Calculated properties

rhodium aluminide (RhAl) in Pm-3m, Ga diffusing by the vacancy mechanism, substitutional on the Rh site, paired with a Rh vacancy, chemical potentials limited by the elemental phases or spontaneous vacancy formation, competing compounds neglected / PBEsol on r2SCAN geometries (remark: the same calculation in r2SCAN missed its lab check; an upper bound; diffusion in real samples may be far faster) / Ea for diffusion, equilibrium cv, Rh-rich: 5.17 eV / Ea for diffusion, equilibrium cv, Al-rich: 3.24 eV
ZrO2 in P42/nmc, Li on Zr's site / DD-RSH-CAM / E(+3/+2) - E_VBM: 1.56 eV / E_CBM - E(+3/+2): 5.08 eV / E(0/-1) - E_VBM: 2.23 eV / E_CBM - E(0/-1): 4.41 eV
Ga/P co-doped tetragonal Hf0.5Zr0.5O2 (P42/nmc) with 6.25% Ga and 6.25% P on the cation sites, zero stress, one Hf14Zr14Ga2P2O64 special quasirandom structure (SQS) / PBEsol (remark: not checked against measurements; the tetragonal cell is distorted, and is tetragonal only on average) / average high-frequency dielectric constant ε∞: 5.12
non-crystalline In–Ga–Zn oxide with [In]:[Ga]:[Zn] = 1:3:6, O atom (of a hydroxyl; neighbours Zn at 1.99 Å (which has 4 O), Zn at 2.01 Å (4 O), Zn at 2.04 Å (4 O); H at 0.971 Å; 0.97 Å from the defect) at interstitial H (charge +1; as a hydroxyl; nearest metals Zn at 2.5 Å, Zn at 2.5 Å, Zn at 2.6 Å, Ga at 3.1 Å and In at 3.6 Å) / HSE06 ΔSCF on r2SCAN geometries (remark: a learned potential made the glass; includes a lasting rearrangement of the glass; without the cell's charged background, about 0.2 eV higher per unit of positive charge) / O 1s core-level shift (CLS) from the mean O binding energy in the pristine film: 2.12 eV
clean AlN(10-10), reaction Mg(C5H5)2(g) → MgC5H5* + C5H5* (dissociative adsorption; MgC5H5 goes to the Al atom and C5H5 to the N atom) at two top atoms that face each other across a trough (bare Al and bare N), 1.23 nm² cell / ωB97M-V//r2SCAN+rVV10 (remark: r2SCAN+rVV10 missed its lab check on barriers; a higher saddle may lie on the way; a lower path may exist; crowded by its periodic images; the saddle covers only part of the step) / activation energy from the adsorbed state: 4.10 eV / apparent activation energy (TS relative to the separated reactants): 0.50 eV
amorphous InGaZnO4, Ga atom (neighbours O at 1.84, 1.85 and 1.89 Å; nearest metal Zn at 2.90 Å; 1.97 Å from the defect) with the most spin in its sphere at an O vacancy holding one H (charge 0; as H on metal; the missing O was bonded to 1 In, 1 Ga and 2 Zn; nearest metals Ga at 2.0 Å, Zn at 2.2 Å, In at 2.3 Å, Zn at 2.4 Å and In at 3.5 Å) / LAK on r2SCAN geometries (remark: a learned potential made the glass; it may ionize in a larger cell; this form is never the stable one in HSE06) / s-projected atomic spin population (PAW sphere): 0.175 electrons / p-orbital spin population in the atom's PAW sphere: 0.119 electrons / d-projected spin population within the atomic PAW sphere: -0.002 electrons
cubic zinc-blende ZnO with 8.33% of the cations substituted by Co, zero stress, one Zn44Co4O48 special quasirandom structure (SQS) / HSE06 on r2SCAN+rVV10 geometries (remark: not checked against measurements; an electronic state is unsure) / valence band offset relative to the wurtzite phase (anion-aligned): -0.08 eV / CBM relative to wurtzite CBM (aligned at the anions): -0.11 eV
triniobium aluminide (Nb3Al) in Pm-3n, random vacancies on the Nb sublattice, c = 6.2/100 per lattice site, or 8% relative to Nb sites only / r2SCAN on PBEsol geometries / Fermi-level DOS per atom: 1.0 states/(eV atom)
rock-salt MgO with 2 Sc in place of Mg and 2 Li in place of Mg in a 16 f.u. cell, lowest-energy ordering found, zero-stress cell, space group C2/m, pseudocubic lattice parameters a ≤ b ≤ c, single domain at 0 K under fixed strain / r2SCAN+rVV10 with PBEsol's Born charges and ε∞ (remark: not checked against measurements; r2SCAN+rVV10 misses the rise in permittivity seen in real (Be,Mg)O films) / effective dielectric constant along the c axis over a ±1 MV/cm field range: 12.0 / Pc(Ec = 1 MV/cm) − Pc(0) for a field along c: 0.97 μC/cm2 / ESD at 1 MV/cm along c: 0.49 J/cm³
gas-phase dissociation Mo(CO)5(NMe3) → Mo(CO)4(NMe3) + CO / r2SCAN-D4//ωB97X-D3(BJ) (remark: not checked against measurements) / bond dissociation energy at 0 K: 1.61 eV
one Re atom on free-standing monolayer 1H-WS2 with two neighbouring S vacancies in the upper face / r2SCAN+rVV10 (remark: not checked against measurements; from below, a trap on the path costs more to leave; assumes that the spin changes freely) / out-of-plane diffusion barrier across the sheet from the top side, from the landing site: 3.68 eV / energy barrier for penetration through the sheet from below, measured from the landing site: 2.37 eV
hafnium nitride (HfN) in Fm-3m, V_N–I complex / r2SCAN (remark: not checked against measurements; the lowest interstitial has a host atom off its site, which may take a high barrier to reach; the small cell strains the interstitial, raising its energy; the small cell strains the trapped impurity, raising its energy) / log10 of the vacancy concentration per host atom required to trap 50% of the I at 100 °C: -75.6 / log10 of the vacancy concentration per host atom required to trap 50% of the I at 400 °C: -41.4 / log10 of the vacancy concentration per host atom required to trap 50% of the I at 800 °C: -25.6
aqueous reaction in which HO2⁻, keeping its O-O bond, cleaves the Ti-N bond of Ti(OH)3-NHTi(OH)3, modelling the oxidized surface of a nitride of Ti, microsolvated by 3 extra waters, 1 mol/L etchant, metal binds the entering ligand first / ωB97M-V/SMD//B3LYP-D4 (remark: this method missed its lab check; in ωB97M-V/SMD it lies below a neighboring minimum, so is no barrier from that side; includes the metal's uptake of water; the metal may hold too few waters; forms with a further bridge, which can be much lower, were left out) / TS2 free energy referenced to the free reactants (H-transfer step, T = 25 °C): -67.4 kJ/mol
bixbyite indium oxide in Ia-3, Be incorporated on the In sublattice, beryllium relaxed away from the ideal C2 indium position, +3 charged defects at 1×10²⁰ per cm³, scattering by free carriers omitted / r2SCAN + T-matrix and Boltzmann transport (remark: this method missed its lab check on dopants that give free carriers; the defect's scattering is probably a little low) / decrease in the lattice contribution to the thermal conductivity at 300 K: 25 % / thermal resistivity increment ΔW (300 K): 24 m K/kW
gaseous Ga(NMe2)3, name: tris(dimethylamido)gallium / binary-encounter-Bethe (BEB) theory on Hartree-Fock orbitals with an ωB97M-V threshold (remark: this method missed its lab check) / maximum total electron-impact ionization cross section: 26.3 Å²
diffusion of the pair of substitutional Ge and a vacancy on Si sites along the (114)[1-10] symmetric tilt grain boundary in C11b WSi2 / RPBE (remark: not checked against measurements) / barrier height for diffusive migration along [1-10]: 1.79 eV / barrier height for diffusive migration along [22-1]: 2.62 eV / minimum migration barrier over directions, relative to the bulk value: 1.04 eV